## tetragonal AlGa4Ir5 (P4/mmm)
r2SCAN results
shear modulus: 53.5 GPa
Young's modulus: 149 GPa
Poisson ratio: 0.40
density: 15.3 g/cm³
hydrostatic bulk modulus: 240 GPa
universal anisotropy index: 8.5

## orthorhombic Sn3Nb12Sb (Pmmm)
r2SCAN results
shear modulus: 45.6 GPa
Young's modulus: 126 GPa
Poisson ratio: 0.38
density: 8.89 g/cm³
hydrostatic bulk modulus: 173 GPa
universal anisotropy index: 0.14

## trigonal In2Pt3PdTe6 (P-3m1)
r2SCAN+rVV10 results
shear modulus: 28.0 GPa
Young's modulus: 72.7 GPa
Poisson ratio: 0.30
density: 9.50 g/cm³
hydrostatic bulk modulus: 58.9 GPa
universal anisotropy index: 1.5

## tetragonal AlGaCu2Y (P4/nmm)
r2SCAN results
shear modulus: 44.0 GPa
Young's modulus: 116 GPa
Poisson ratio: 0.32
density: 6.14 g/cm³
hydrostatic bulk modulus: 105 GPa
universal anisotropy index: 0.50

## cubic OsV (Pm-3m)
r2SCAN results
shear modulus: 142 GPa
Young's modulus: 367 GPa
Poisson ratio: 0.29
density: 14.7 g/cm³
hydrostatic bulk modulus: 296 GPa
universal anisotropy index: 0.05

## hexagonal SnPtTm (P-62m)
r2SCAN results
shear modulus: 61.7 GPa
Young's modulus: 159 GPa
Poisson ratio: 0.29
density: 12.7 g/cm³
hydrostatic bulk modulus: 125 GPa
universal anisotropy index: 0.17

## cubic AlCuPdMg (F-43m)
r2SCAN results
shear modulus: 50.8 GPa
Young's modulus: 134 GPa
Poisson ratio: 0.32
density: 6.39 g/cm³
hydrostatic bulk modulus: 121 GPa
universal anisotropy index: 1.7

## hexagonal SrNaP (P-62m)
r2SCAN+rVV10 results
shear modulus: 32.5 GPa
Young's modulus: 77.6 GPa
Poisson ratio: 0.19
density: 3.13 g/cm³
hydrostatic bulk modulus: 42.2 GPa
universal anisotropy index: 0.06

## YPdCuZn (R3m)
r2SCAN results
shear modulus: 33.3 GPa
Young's modulus: 88.8 GPa
Poisson ratio: 0.33
density: 7.45 g/cm³
hydrostatic bulk modulus: 85.7 GPa
universal anisotropy index: 0.70

## BiCuNiO4 (Imma)
r2SCAN+U results
shear modulus: 52.5 GPa
Young's modulus: 139 GPa
Poisson ratio: 0.32
density: 7.66 g/cm³
hydrostatic bulk modulus: 129 GPa
universal anisotropy index: 0.41

## Ni7ZnP2 (I4/mmm)
r2SCAN results
shear modulus: 82.8 GPa
Young's modulus: 218 GPa
Poisson ratio: 0.32
density: 7.85 g/cm³
hydrostatic bulk modulus: 199 GPa
universal anisotropy index: 0.13

## Ca3CuGa3Si2 (P-62m)
r2SCAN results
shear modulus: 46.2 GPa
Young's modulus: 112 GPa
Poisson ratio: 0.21
density: 4.21 g/cm³
hydrostatic bulk modulus: 63.8 GPa
universal anisotropy index: 0.33

## tetragonal Al4GaAu3Y2 (P-4m2)
r2SCAN results
shear modulus: 38.8 GPa
Young's modulus: 104 GPa
Poisson ratio: 0.34
density: 8.15 g/cm³
hydrostatic bulk modulus: 107 GPa
universal anisotropy index: 0.26

## orthorhombic RuMnSr4O8 (Cmmm)
r2SCAN+U results
shear modulus: 52.3 GPa
Young's modulus: 138 GPa
Poisson ratio: 0.32
density: 5.48 g/cm³
hydrostatic bulk modulus: 127 GPa
universal anisotropy index: 1.6

## L10 PdFe
r2SCAN results
shear modulus: 73.0 GPa
Young's modulus: 193 GPa
Poisson ratio: 0.32
density: 9.84 g/cm³
hydrostatic bulk modulus: 179 GPa
universal anisotropy index: 0.96

## Hg2V2O7 (Pnma)
r2SCAN results
shear modulus: 34.4 GPa
Young's modulus: 93.0 GPa
Poisson ratio: 0.35
density: 7.26 g/cm³
hydrostatic bulk modulus: 103 GPa
universal anisotropy index: 0.64